## F_W defect 3.1 Å beneath the Si-terminated surface of tetragonal WSi2(112), F shifts off the site during geometry optimization
BEEF-vdW on rescaled rev-vdW-DF2 geometries results
remark: the same calculation in rev-vdW-DF2 missed its lab check on pure metals
E_sub (F from HF(g) − ½H2(g), W to W(s)): 3.27 eV
segregation energy ΔE_seg referenced to a like site 5.1 Å beneath the surface (negative values favour this site): -0.71 eV

## (101) face of α-cristobalite (SiO2) bearing 4.9 silicon–hydrogen bonds per square nanometer, MoOCl4 adsorbed, cell footprint 1.63 nm²
r2SCAN+rVV10 results
supercell dipole moment change due to adsorption, positive when the positive end points to the vacuum: -0.18 e Å
zero-point energy correction to the adsorption energy: 0.01 eV
adsorption entropy from harmonic vibrational frequencies at 250 °C and 1 bar: -169 J/(mol K)

## pair of neutral La and Ir atoms in vacuum, lowest electronic state obtained, classical binary collision, repulsive part of the potential only, lanthanum on iridium at rest, incident energy in the lab frame
scalar-relativistic r2SCAN results
remark: not checked against measurements
nuclear contribution to the stopping cross section at 172 eV: 448 eV Å²
nuclear contribution to the stopping cross section at 517 eV: 934 eV Å²
nuclear contribution to the stopping cross section at 1723 eV: 1870 eV Å²
nuclear contribution to the stopping cross section at 5168 eV: 3190 eV Å²

## clean cobalt (0001) surface, HfCl4 adsorbed on a full inhibitor layer of (dimethylamino)trimethylsilane (bound by SiMe3(NMe2) → SiC5H14N* + ½ H2; 2.0 per nm²), less one molecule per cell,, cell footprint 1.47 nm²
optB88-vdW//r2SCAN+rVV10 results
remark: not checked against measurements
E_ads of the molecule (negative = bound): -2.37 eV

## monoclinic ZrO2, calculated under the RTA at a temperature of 300 K
PBEsol (partly with r2SCAN force constants) + Boltzmann transport (3- and 4-phonon and isotope scattering) results
remark: the host's anharmonic force constants fit less well than usual
mean free path below which phonons carry 10% of the heat: 2.6 nm
mean free path below which phonons carry 50% of the heat: 27 nm
mean free path below which phonons carry 90% of the heat: 270 nm

## Al(N(CH3)3)_ads → Al_ads + N(CH3)3_ads on RuAl(100) (Al termination)
harmonic transition-state theory on optB88-vdW//rev-vdW-DF2 results
remark: the same calculation in rev-vdW-DF2 missed its lab check on barriers; a lower minimum than the products' lies just after the saddle; only an estimate, as no saddle converged
log10 of the backward rate constant in site⁻¹ s⁻¹ at 300 °C and unit coverages: 8.0

## β-Si3N4, substitutional vanadium impurity at the Si site, charge state -1, 2 unpaired electrons, free-carrier scattering neglected, directionally averaged
HSE06 (partly with r2SCAN force constants) + T-matrix and Boltzmann transport results
remark: the same calculation in r2SCAN missed its lab check on dopants that give free carriers; the defect's scattering is probably a little low; leaves out scattering by the defect's spin or reorientation; this method makes the pure crystal's conductivity far too high; a defect's relative effect may be much too large
defect density threshold for 10% suppression of κ_ph at T = 300 K: 4e+18 per cm³
defect density threshold for 50% suppression of κ_ph at T = 300 K: 6e+19 per cm³

## transition state in the aqueous cleavage of the Y-O bond of YCl2(H2O)-OY(OH)2(H2O) (a cluster model of Y2O3) by water, 3 further explicit waters, in pure water, hydrolysis; at this point: Y-O breaks
B3LYP-D4/C-PCM results
d(Y–O) for the bond to the leaving group: 3.137 Å
magnitude of the imaginary wavenumber: 132 cm^-1

## isolated Ir(ads) on biaxially strained Cu(100) (ε = −3%, compressive)
RPBE results
remark: the same calculation in r2SCAN+rVV10 missed its lab check on metal adatoms
adatom adsorption energy, E_ads = E(slab+atom) − E(slab) − E(atom): -4.282 eV

## Zr2Au (I4/mmm, #139), DFT-r2SCAN optimised crystal structure
LAK results
remark: the lattice has imaginary phonons at 295 K in one or more functionals
mean Fermi velocity v_F: 5.67 ×10⁵ m/s

## clean tungsten (110) surface, reaction [C4H10O3P]* + MoOCl4 → Cl* + [C4H10O3P]MoOCl3* at a full inhibitor layer of butylphosphonic acid (bound by BuPO3H2 → PC4H10O3* + ½ H2; 5.4 per nm²), less one molecule per cell,, cell footprint 1.48 nm²
rev-vdW-DF2//r2SCAN+rVV10 results
remark: not checked against measurements; from a constrained structure, not a true saddle; the adsorbed precursor is ionized, so this holds only at about one per cell; the reference layer relaxed to a lower form
activation energy from the adsorbed state: 1.27 eV

## gaseous Sn(dmamp)⁺, singlet, cation of: (1-dimethylamino-2-methyl-2-propoxo)tin
ωB97X-D3(BJ) results
Hirshfeld charge of the tin atom: 0.69 e
Hirshfeld charge on the 1-dimethylamino-2-methyl-2-propoxo ligand: 0.31 e

## trivalent silicon defect (neighbors: 2 Ge + 1 Si) near the interface of Si-lattice-matched strained Si0.75Ge0.25(001) with a HfO2-on-SiO2 dielectric, 0.6 Å into the Si0.75Ge0.25 from interface 4, the lower (001) face of Si0.75Ge0.25 against SiO2, total charge +1, reaction: Si-H + H on an anion → bare Si + H2
r²SCAN results
remark: one path at one site in one model; the same calculation in HSE06 missed its lab check
E_a,fwd: 0.41 eV

## amorphous InGaZnO_x (In/Ga/Zn molar ratio 1/3/2), H atom (neighbours Ga at 1.57 Å (which has 3 O); nearest O at 2.48 and 2.65 Å) at an O vacancy holding one H (charge -1; as H on metal; the missing O was bonded to 1 In and 3 Ga; nearest metals Ga at 1.8 Å, Ga at 2.2 Å, In at 2.2 Å, Ga at 2.4 Å and Ga at 3.0 Å)
r²SCAN results
remark: such values missed their lab check, which had only other elements; a learned potential made the glass; metals trap two of the electrons, and in HSE06 such forms are almost never as stable as charge +1; includes a lasting rearrangement of the glass
²H quadrupole coupling constant C_Q: 0.074 MHz
quadrupolar asymmetry: 0.06

## adsorbate-free Mo(110), intact adsorbed Hf(NMe2)4, coverage = 0.89/nm2
r2SCAN on r2SCAN+rVV10 geometries results
electron work function (EWF) with adsorbate: 3.00 eV

## gas-phase silyl group transfer between Al(CH3)2Cl and SiHCl3 producing Al(SiCl3)(CH3)Cl and CH4
transition-state theory with Eckart tunneling on PW6B95-D3(BJ)//ωB97X-D3(BJ) results
remark: not checked against measurements
log10 of the high-pressure-limit rate constant (cm³ molecule⁻¹ s⁻¹) at 100 °C: -32.2
log10 of the high-pressure-limit rate constant (cm³ molecule⁻¹ s⁻¹) at 200 °C: -28.6
log10 of the high-pressure-limit rate constant (cm³ molecule⁻¹ s⁻¹) at 300 °C: -26.2
log10 of the high-pressure-limit rate constant (cm³ molecule⁻¹ s⁻¹) at 400 °C: -24.5